Simulation summary

crystal & space group & case & method & remark & cleavage energy [J/m²] \\
\hline
hafnium vanadium selenide HfVSe₄ & No. 10 & two-dimensional structure, 1L & PBE+D3(BJ) & - & 0.53 \\
bismuth telluride Bi₂Te₃ & No. 166 & two-dimensional structure, 2-layer-thick film & DFT-LDA & - & 0.39 \\
titanium tin sulfide TiSnS₄ & No. 10 & two-dimensional structure, 2-layer-thick film & DFT-LDA & - & 0.35 \\
CeOS & No. 156 & two-dimensional structure, 2-layer-thick film & PBE+D3(BJ) & - & 0.54 \\
ordered W₀.₅Mo₀.₅S₂ & No. 59 & two-dimensional structure, 2-layer-thick film & CHGNet 0.3.0+D3(BJ) (machine-learned potential) & - & 0.50 \\
2H-VS₂ & - & two-dimensional structure, 4-layer-thick film & PBE+D3(BJ) & - & 0.58 \\
ZrSSe & No. 164 & two-dimensional structure, 3-layer-thick film & rev-vdW-DF2 & - & 0.35 \\
WSTe & No. 6 & two-dimensional structure, 2-layer-thick film & PBE+D3(BJ) & - & 0.58 \\
tin zinc oxide Sn₃ZnO₄ & No. 25 & two-dimensional structure, 2-layer-thick film & PBE+D3(BJ) & - & 0.45 \\
magnesium lead oxide MgPbO₂ & No. 99 & two-dimensional structure, 1L & rev-vdW-DF2 & - & 0.20 \\
BiScSe₂Te & No. 160 & two-dimensional structure, 2-layer-thick film & MACE-MPA-0+D3(BJ) (machine-learned potential) & - & 0.50 \\
In2GaSeS3 & P3m1 & sheet, 1 layer & r2SCAN+D3(BJ) & - & 0.29 \\
ordered MoS₁.₅Se₀.₅ & No. 12 & two-dimensional structure, 1L & DFT-LDA & - & 0.33 \\
3R-WS₂ & - & two-dimensional structure, 2-layer-thick film & MACE-MPA-0+D3(BJ) (machine-learned potential) & - & 0.48 \\
1T-VTe₂ & - & two-dimensional structure, 3-layer-thick film & PBE+D3(BJ) & - & 0.66 \\
ordered W₀.₅Mo₀.₅SeTe & No. 31 & two-dimensional structure, 1L & PET-OMat-S+D3(BJ) (machine-learned potential) & - & 0.51 \\
orthorhombic SnSe & No. 62 & two-dimensional structure, 2-layer-thick film & rev-vdW-DF2 & doubtful & 0.49 \\
zirconium telluride ZrTe₂ & No. 164 & two-dimensional structure, 2-layer-thick film & PBE+D3(BJ) & - & 0.60 \\
ordered Sb₂Se₀.₅S₂.₅ & No. 8 & two-dimensional structure, 2-layer-thick film & PBE+D3 & - & 0.35 \\
Hf4Se3S5 & Cm & sheet, 2 layers & SevenNet-0+D3(BJ) (machine-learned potential) & - & 0.43 \\
SnSSe & P3m1 & sheet, 1 layer & revPBE+D3(BJ) & - & 0.62 \\
WReS₃Te & No. 11 & two-dimensional structure, 2-layer-thick film & r2SCAN+rVV10 & - & 0.39 \\
ordered Hf₀.₅Ti₀.₅S₂ & No. 10 & two-dimensional structure, 1L & PET-OMat-S+D3(BJ) (machine-learned potential) & - & 0.44 \\
AlTaTe4 & P2/m & sheet, 1 layer & PBE+D3(BJ) & - & 0.50 \\
ordered InSe₀.₅S₀.₅ & No. 164 & two-dimensional structure, 1L & PBE+D3(BJ) & - & 0.30 \\
ordered In₀.₅Ga₀.₅Te & No. 6 & two-dimensional structure, 1L & PET-OMAD-S+D3(BJ) (machine-learned potential) & - & 0.50 \\
Janus PtSSe & No. 156 & two-dimensional structure, 1L & DFT-LDA & - & 0.39 \\
graphite (C) & No. 194 & two-dimensional structure, 1L & r2SCAN+rVV10 & - & 0.37 \\
PbZnSeTe & No. 160 & two-dimensional structure, 1L & PET-MAD-S 1.6+D3(BJ) (machine-learned potential) & - & 0.27 \\
ordered In₀.₇₅Ga₀.₂₅Te₀.₅Se₀.₅ & No. 8 & two-dimensional structure, 2-layer-thick film & PET-OMat-S+D3(BJ) (machine-learned potential) & - & 0.31 \\
Sb₂Te₃ & No. 62 & two-dimensional structure, 1L & PBE+D4 & - & 0.44 \\
ordered SnS₀.₅Se₁.₅ & No. 6 & two-dimensional structure, 2-layer-thick film & PET-MAD-S 1.6+D3(BJ) (machine-learned potential) & - & 0.31 \\